First-principles data

Au, (111)-oriented film, about 7 Å thick, with iron in place of the outermost gold
functional: revPBE
density of states within about 0.2 eV of the Fermi energy: 1.372 states/eV per atom
spin polarization near the Fermi level: -76.51 %
largest local magnetic moment (spin contribution): 3.086 Bohr magnetons

Cu (111) in No. 225, film 22.6 angstroms in thickness
functional: BLYP
density of states within about 0.2 eV of the Fermi energy: 0.304 states/eV per atom

FeCo4 (001) in No. 12, film 15.8 angstroms in thickness
functional: DFT-PBEsol
density of states within about 0.2 eV of the Fermi energy: 1.041 states/eV per atom
spin polarization near the Fermi level: -64.51 %
largest local magnetic moment (spin contribution): 2.466 Bohr magnetons

Hf3Ge2 in P4/mbm, (100) surface, 14.2 Å film
functional: rev-vdW-DF2
density of states within about 0.2 eV of the Fermi energy: 0.802 states/eV per atom

NbWMo (010) in No. 42, film 9.0 angstroms in thickness
functional: DFT-r2SCAN
density of states within about 0.2 eV of the Fermi energy: 0.698 states/eV per atom

hexagonal close-packed La (10-10), film 9.5 angstroms in thickness
functional: DFT-r2SCAN
density of states within about 0.2 eV of the Fermi energy: 1.749 states/eV per atom

NbV in Cmmm, (010) surface, 18.6 Å film
functional: LDA (VWN)
density of states within about 0.2 eV of the Fermi energy: 1.490 states/eV per atom

Ag in Fm-3m
functional: DFT (LDA)
density of states within about 0.2 eV of the Fermi energy: 0.276 states/eV per atom
average electron speed at the Fermi level: 13.85 10⁵ m/s